DFT results

With r2SCAN, we obtain for π-GdBO3 [C2/c] a shear modulus of 95 GPa and a tensile modulus of 241 GPa.

Calculations on NiAgCd2 [Fm-3m] with r2SCAN yield a shear modulus of 21 GPa and a tensile modulus of 60 GPa.

Calculations on TaPt2 [Immm] with r2SCAN yield a shear modulus of 112 GPa and a tensile modulus of 297 GPa.

Calculations on Ba3CaTi4O12 [Im-3m] with r2SCAN yield a shear modulus of 112 GPa and a tensile modulus of 279 GPa.

Calculations on Fr2ZnO2 [I4/mmm] with r2SCAN+rVV10 yield a shear modulus of 9 GPa and a tensile modulus of 24 GPa.

With r2SCAN+rVV10, we obtain for Be3GeTe5 [P1] a shear modulus of 31 GPa and a tensile modulus of 75 GPa.

Calculations on Ni2CuZn [Pmma] with r2SCAN yield a shear modulus of 69 GPa and a tensile modulus of 184 GPa.

With r2SCAN+U, we obtain for Mg8Mo16O31N [P1] a shear modulus of 45 GPa and a tensile modulus of 124 GPa.

With r2SCAN+rVV10, we obtain for Sn2Nb2O7 pyrochlore a shear modulus of 87 GPa and a tensile modulus of 219 GPa.

With r2SCAN, we obtain for LaLu2O3N [Pnma] a shear modulus of 72 GPa and a tensile modulus of 185 GPa.

With r2SCAN, we obtain for BaTh2W6Si6C3 [P4/mmm] a shear modulus of 112 GPa and a tensile modulus of 277 GPa.

With r2SCAN, we obtain for Sc6TeO12 [R-3] a shear modulus of 85 GPa and a tensile modulus of 220 GPa.

Calculations on Na3AuAl4Si8O24 [P2] with r2SCAN yield a shear modulus of 83 GPa and a tensile modulus of 209 GPa.

Calculations on CsBa2ReO6 [P21/c] with r2SCAN yield a shear modulus of 22 GPa and a tensile modulus of 59 GPa.

With r2SCAN, we obtain for Sc2OsSi2 [C2/m] a shear modulus of 80 GPa and a tensile modulus of 201 GPa.

With r2SCAN+D4, we obtain for CuAl2O3(OH) [P2_1/c] a shear modulus of 79 GPa and a tensile modulus of 204 GPa.

With r2SCAN, we obtain for Ti2Ag3C [P-3m1] a shear modulus of 51 GPa and a tensile modulus of 134 GPa.

Calculations on Al4Sn3Ta3S20 [P1] with r2SCAN yield a shear modulus of 15 GPa and a tensile modulus of 39 GPa.

With r2SCAN, we obtain for Ta2NbN3 [P-62m] a shear modulus of 193 GPa and a tensile modulus of 483 GPa.

Calculations on Hf3WC4 [R-3m] with r2SCAN yield a shear modulus of 210 GPa and a tensile modulus of 505 GPa.

Calculations on Ga3AlSb4 [P-43m] with r2SCAN+rVV10 yield a shear modulus of 34 GPa and a tensile modulus of 85 GPa.

With r2SCAN, we obtain for Ti2CuGa5 [P4/mmm] a shear modulus of 75 GPa and a tensile modulus of 187 GPa.

With r2SCAN+rVV10, we obtain for Mg2Sn3Se6S2 [P213] a shear modulus of 22 GPa and a tensile modulus of 57 GPa.

Calculations on Sr2CaO3 [Fddd] with r2SCAN yield a shear modulus of 65 GPa and a tensile modulus of 159 GPa.

With r2SCAN, we obtain for Er3Ru2Ge2Si [Cmcm] a shear modulus of 65 GPa and a tensile modulus of 165 GPa.

Calculations on Ba2Nb2O5N [Pmma] with r2SCAN yield a shear modulus of 109 GPa and a tensile modulus of 274 GPa.

Calculations on Sr3Zn3Te2O12 [Ia-3d] with r2SCAN+rVV10 yield a shear modulus of 59 GPa and a tensile modulus of 154 GPa.

Calculations on CdSn2As2 [R-3m] with r2SCAN+rVV10 yield a shear modulus of 27 GPa and a tensile modulus of 70 GPa.

Calculations on Co3Ni2Pt [P-1] with r2SCAN yield a shear modulus of 80 GPa and a tensile modulus of 215 GPa.

Calculations on Hf2Hg4Zn [P4/mmm] with r2SCAN yield a shear modulus of 29 GPa and a tensile modulus of 78 GPa.

Calculations on Y2Mg2B2N5Cl [R-3m] with r2SCAN yield a shear modulus of 40 GPa and a tensile modulus of 105 GPa.

With r2SCAN+U, we obtain for BaCr10O15 [Cmce] a shear modulus of 88 GPa and a tensile modulus of 226 GPa.